First-principles data

Formula	Space group	Case	Theory	Remark	V/N [Å3/atom]
Bi1 Sb3 Y4	#65	-	PET-OMat-S (machine-learned potential)	-	30.4
Ag1 Cd1 Li1 S4 Si1	#82	-	MACE-MPA-0 (machine-learned potential)	-	22.0
PdAu4	Immm	-	vdW-DF-cx	-	16.9
Cd1 Hg1 Se3 Zn1	#44	-	PBEsol+D3(BJ)	-	25.5
Hg1 K1 Rb1 Sb1	#186	-	PBEsol	-	37.0
Cd2 La1 Pt1	#63	-	HSE06	-	23.5
Cs1 Na1 S2 Zn1	#15	under uniaxial strain of -3% in the [100] direction	r2SCAN	-	26.0
C1 Sc5	#166	-	r2SCAN	-	21.7
As1 Ca1 Cu1 F1	#129	under uniaxial strain of +1% in the [100] direction	PET-OMat-S (machine-learned potential)	-	16.7
C4 Hf5 O1	#166	under uniaxial strain of -1% in the [11-20] direction	PET-MAD-S 1.6 (machine-learned potential)	-	12.3
O4 W1 Zr1	#141	-	SevenNet-0 (machine-learned potential)	-	11.2
Ga1 In4 N5	#87	under uniaxial strain of -1.6% in the [100] direction	PBEsol	-	11.9
Br5 Cl1 Zr2	#38	-	rVV10	-	30.1
Al1 As3 Ni12	#123	-	HSE06	-	11.0
In3 S4 Sb1 Te2	#8	-	PBEsol	-	31.2
Fe3 Hf4 Zn1	#123	-	PBEsol	-	15.5
Ca3 Ge1 O5	#140	-	rigid-ion Morse (force field)	-	13.0
Sc5 Sn1 Te4	#87	-	r2SCAN	-	25.7
Au2 Cu1 Sb4	#166	-	r2SCAN+rVV10	-	23.1
BaYMn4P4	P4/mmm	at 3 GPa	HSE12s	doubtful	19.6
Zr3Co3Zn2Hg	Amm2	-	PBEsol	-	15.5
Nb1 Pd1	#129	-	MS-PBEl	-	16.4
Ga2 S1 Se2	#12	-	PET-MAD-S 1.6 (machine-learned potential)	-	21.8
Ir1 Nb1 Ta1	#69	-	HSE06	-	17.3